Computed values

| compound | space group | theory | remark | enthalpy of formation [eV/atom] |
|---|---|---|---|---|
| Bi2 Cu2 Mg1 O8 Sr2 | I4/mmm | PBE+D3 | doubtful: it includes the strain energy of another functional's geometry | -1.59 |
| ordered Li3OCl0.5Br0.5 | P4/mmm | r2SCAN | - | -1.94 |